First-principles data

## trinickel silicide [Pm-3m], Mn-on-Ni substitution (Mn_Ni), 1/24 substitution
DFT (PBEsol) results
substitution energy E_sub: 0.6 eV